Compound; Case; Method; Remark; Result
4-layer stack of H-MoTe2 in AbA BaB AcA CaC stacking; stacking sequence read from the bottom up, capital letters denote anions; LDA; not checked against measurements; "lattice constant (fixed at the lone layer's) 3.465 Å; electrostatic potential step (vacuum above minus below) -69.2 mV; out-of-plane 2D polarization (positive upward) -0.613 pC/m"
4-monolayer-thick WSe₂ film stacked AbA/BcB/AbA/BcB from bottom to top; stacking sequence read from the bottom up, capital letters denote anions; optB86b-vdW; not checked against measurements; "lattice constant (fixed at the lone layer's) 3.297 Å; interlayer binding energy (per interface) 24.79 meV/Å²; electrostatic potential step (vacuum above minus below) -50.5 mV; out-of-plane 2D polarization (positive upward) -0.447 pC/m"
α-In₂Se₃ bilayer whose upper layer (4-fold side down) shifts laterally from BcCaB to CaAbC over an AcBbA lower layer (4-fold side up); -1% in-plane biaxial strain, sites labeled bottom to top, uppercase for anions and lowercase for cations; rev-vdW-DF2; "not checked against measurements; a layer's own planes slip at some shifts, so it may keep its form only by symmetry"; "lattice constant (fixed at the lone layer's with this strain) 4.016 Å; change in the electrostatic potential step (vacuum above minus below) 28.7 mV; switchable 2D polarization (half the magnitude of the change in the vertical dipole per area) 0.127 pC/m"
a 4-layer stack of MoSe2 in AbA BcB AbA BaB stacking; sites lettered from the bottom, anions in capitals; rev-vdW-DF2; not checked against measurements; "lattice constant (fixed at the lone layer's) 3.294 Å; interlayer binding energy (per interface) 22.73 meV/Å²; electrostatic potential step (vacuum above minus below) -0.2 mV; out-of-plane 2D polarization (positive upward) -0.002 pC/m"